We ran r2SCANh on α-NaMnO2 in C2/m, #12 and found that its total magnetic moment per atom is 0.00 μ_B/atom. When orthorhombic CdInIrS4 in Imma, #74 is calculated with r²SCAN, the total magnetic moment per atom is 0.00 μ_B/atom.